Computed values

At the rev-vdW-DF2 level, CHCHCHCHC* dissociation to CHCCHCHC* + H* at the (10-11) surface of ruthenium (remark: this method missed its lab check; the saddle is mainly another motion than the bond's breaking) shows a forward activation barrier from the adsorbed reactant of 0.79 eV. At the PBE0-D3(BJ)/SMD//B3LYP-D4 level, peracetic acid oxidation of the Ge–Ge bond of the Ge model cluster GeHF2–GeH3 in water (alternative to the lowest reaction path found, via single-step oxidation, 3 extra explicit waters, c(etchant) = 1 mol/L) (remark: this method missed its lab check; ωB97M-V's barriers for Ge and SiGe are far above those from measured etch rates) shows a Gibbs free energy barrier at 25 °C (largest rise from the reactants or any preceding minimum) of 97.3 kJ/mol. According to r²SCAN-D4//ωB97X-D3(BJ), the gas-phase ion-pair formation e⁻ + GaMe3 → GaMe2⁺ + CH3⁻ + e⁻ (remark: not checked against measurements) has a thermodynamic threshold (T = 0 K) of 9.11 eV. At the hybrid DFT (HSE06) level, a Ga atom (bonded to 4 N at 1.92 to 1.95 Å; 1.4 Å into the Al0.25Ga0.75N from the interface at the N face (000-1) of Al0.25Ga0.75N) in a stack of SiO2 on polar-face Al0.25Ga0.75N (remark: one small model of the interface) shows a ground-state intrinsic atomic orbital charge q_IAO of Ga of 0.89 e. According to DFT (PBEsol), a random distribution of nitrogen vacancies in titanium mononitride in Fm-3m (defect-to-lattice-site ratio 2.9:100, corresponding to 6% of the nitrogen positions) has a shortest N–N distance of 2.94 Å, a smallest separation between any nitrogen atom and its nearest titanium neighbour of 2.01 Å and a shortest Ti–Ti distance of 2.86 Å. According to r²SCAN with semicore states, an O atom (bonded to 2 In and 1 Ga at 1.82 to 2.17 Å) in In-Ga-Zn oxide (amorphous, 2:2:1 metal atomic ratio) (defect-free quenched configuration #7) (remark: such values missed their lab check; a learned potential made the glass) has a ¹⁷O NMR quadrupolar coupling parameter C_Q of 4.58 MHz. According to r²SCAN+rVV10, a T-phase (P42/nmc) HfO2 (110) film with 6 layers of metal ions and vacuum on both sides (clean surfaces, biaxial strain ε = -1.5%, indices of the 3.6 × 3.6 × 5.2 Å bulk cell) (remark: this method missed its lab check; it may have no barrier to the lower form; only metastable) has a relative change in interlayer spacing from the bulk value for cation layers 1 and 2 (layer 1 at the surface, mean of the two faces) of 2.7 %, a relative change in interlayer spacing from the bulk value for cation layers 2 and 3 (layer 1 at the surface, mean of the two faces) of 1.1 % and a relative change in interlayer spacing from the bulk value for cation layers 3 and 4 (layer 1 at the surface, mean of the two faces) of 0.6 %. According to HSE06+rVV10 on r²SCAN+rVV10 geometries, V single atom on pristine 1T-phase PtSe2 monolayer, free-standing (remark: not checked against measurements; a trap on the path costs more to leave) has a trans-sheet penetration energy barrier measured from the as-landed position of 0.22 eV.